Calculated properties

Compound; System; Method; Remark; O 1s CEBE (zero at EF, scale calibrated to one measured line) [eV]
TiN(001)/m-HfO2(010)/TiN(001) stack with 7.5 extra O atoms per nm²; "O atom (bonded to 1 Al at 1.87 Å and 3 Hf at 2.18 to 2.21 Å; bonded to the added Al; 4.4 Å into the monoclinic HfO2(010) from the electrode's outer plane) at Al on Hf's site (3.4 Å into the monoclinic HfO2(010) from the electrode's outer plane) in a stack"; LAK ΔSCF on r2SCAN geometries; "atoms' shifts narrowly missed their lab check; one small model of the interface; the oxide's binding energies are probably too high"; 531.06